## RuRhAl₂ in P4/mmm, #123, superlattice, 1/1 stacking
revPBE results
remark: doubtful
density of states within about 0.4 eV of the Fermi level: 0.426 states/eV per atom

## BaPd2As2 in Fmmm
r²SCAN results
density of states within about 0.4 eV of the Fermi level: 0.454 states/eV per atom

## Pt₆ZnSn in Fm3̄m, #225
GGA-PBEsol results
density of states within about 0.4 eV of the Fermi level: 0.590 states/eV per atom
shear modulus (Hill average): 79.40 GPa
Young's modulus (Hill average): 214.4 GPa
highest zone-centre vibration of the computed cell: 200.1 cm⁻¹
energy of mixing from Pt3Sn and Pt3Zn in the Pm-3m structure: -4.815 meV/atom
Poisson's ratio (Hill average): 0.350

## AlPb in P4/mmm
GGA-PBEsol results
remark: doubtful
density of states within about 0.4 eV of the Fermi level: 0.532 states/eV per atom

## maldonite (Au₂Bi)
r²SCAN results
density of states within about 0.4 eV of the Fermi level: 0.245 states/eV per atom

## Ta in Im-3m
GGA-PBEsol results
density of states within about 0.4 eV of the Fermi level: 1.273 states/eV per atom
shear modulus (Hill average): 68.47 GPa
Young's modulus (Hill average): 185.2 GPa
elastic constant C11: 286.5 GPa
elastic constant C12: 171.1 GPa
elastic constant C44: 76.74 GPa
measured: shear modulus 68.65 GPa, Young's modulus 186 GPa (bulk), C11 267 GPa (bcc, single crystal, 298 K), C12 161 GPa (bcc, single crystal, 298 K), C44 81.8 GPa (bcc, single crystal, 300 K, adiabatic)

## osbornite (TiN)
r²SCAN results
density of states within about 0.4 eV of the Fermi level: 0.407 states/eV per atom
Drude plasma energy (mean over directions): 7.862 eV
resistivity times mean free path, ρλ (mean over directions): 6.006 10⁻¹⁶ Ω m²
measured: plasma energy 7 eV

## In₂AsN in P4̄m2, #115
PBE+D3(BJ) results
remark: doubtful
density of states within about 0.4 eV of the Fermi level: 0.150 states/eV per atom

## ZrSc₃N₄ in Pm3̄m, #221
MS2 results
remark: doubtful
density of states within about 0.4 eV of the Fermi level: 0.136 states/eV per atom

## MgCd in Pmma
LDA results
density of states within about 0.4 eV of the Fermi level: 0.281 states/eV per atom

## Mg₃CdAg₄ in Im3̄m, #229
r²SCAN results
density of states within about 0.4 eV of the Fermi level: 0.254 states/eV per atom

## B1 YS
LDA results
density of states within about 0.4 eV of the Fermi level: 0.405 states/eV per atom

## YCu in Pm3̄m, #221
r²SCAN results
density of states within about 0.4 eV of the Fermi level: 0.598 states/eV per atom

## Mg₄Ag₃AuSb₄ in P4̄3m, #215
optB88-vdW results
density of states within about 0.4 eV of the Fermi level: 0.153 states/eV per atom

## rock-salt ScN in Fm-3m
PBEsol+SOC results
density of states within about 0.4 eV of the Fermi level: 0.042 states/eV per atom

## B2 RuAl in Pm-3m
GGA-PBE results
density of states within about 0.4 eV of the Fermi level: 0.756 states/eV per atom